compound & system & method & remark & log10 of the first-order rate constant for reaction of the adsorbed species, in s⁻¹, at 250 °C \\
\hline
bare TiN(100) & reaction Ru(tmm)(CO)3 → Ru(tmm)(CO)2* + CO* (Ru(tmm)(CO)3 = tricarbonyl(trimethylenemethane)ruthenium) at a full inhibitor layer of 1,2-ethanedithiol (bound by ethanedithiol → C2H5S2* + ½ H2; 3.4 per nm²), 1.78 nm² cell, gas at 10 Pa & transition-state theory on optB88-vdW//r2SCAN+rVV10 & not checked against measurements; an unconfirmed saddle; its electronic state is in doubt; the reference layer relaxed to a lower form; with estimated vibrations & -4.4 \\